Calculated properties

MgAg2SiTe4 [I-4, tetragonal] by DFT-LDA → orientationally averaged effective hole mass (harmonic average) 0.219 m0
In2GaAlP4 [Cm, monoclinic], fixed In2GaAlAs4 cell by r2SCAN meta-GGA → orientationally averaged effective hole mass (harmonic average) 0.183 m0
KLaPdO3 [C2/m, monoclinic], +1.6% biaxial strain parallel to (010) by GGA-PBE (remark: doubtful) → orientationally averaged effective hole mass (harmonic average) 3.256 m0
MgZnNBr [R3m, rhombohedral], at 0.5 GPa by r2SCAN+D3(BJ) → orientationally averaged effective hole mass (harmonic average) 0.676 m0
tetragonal perovskite PbTiO3, +2% biaxial strain parallel to (110) by mBJ → orientationally averaged effective hole mass (harmonic average) 0.620 m0
SnGe5Se2Te4 [Cm, monoclinic], +2% [001] uniaxial strain, lateral dimensions fixed by DFT-LDA (remark: doubtful: the gap is so narrow that the bands may be inverted) → orientationally averaged effective hole mass (harmonic average) 0.139 m0
Li2TaNbO6 [R-3, rhombohedral], biaxially strained by +2.4% in the (0001) plane, cell otherwise fixed by GGA-PBE → orientationally averaged effective hole mass (harmonic average) 1.974 m0
WMo3S4Se4 [Pm, monoclinic], +2% biaxial strain parallel to (001) by GFN1-xTB (tight binding) (remark: doubtful: it relaxed to a cell whose proportions differ from the given one's by over 8%) → orientationally averaged effective hole mass (harmonic average) 0.927 m0, E(ε) − E(0) 8.204 meV atom⁻¹, avg. in-plane stress (+ = tension) 3.400 GPa